Computed values

The mean line of the regular Si atoms 3 to 5.5 Å from the metal in the amorphous SiO2 in a stack of amorphous SiO2 capacitor with TiN(001) electrodes and 1.7 excess O atoms per nm² was studied in LAK ΔSCF on r2SCAN geometries (remark: one small model of the interface; the oxide's binding energies are probably too high), where its binding energy of the silicon 2p core level from the Fermi energy, calibrated using one experimental line equals 103.95 eV.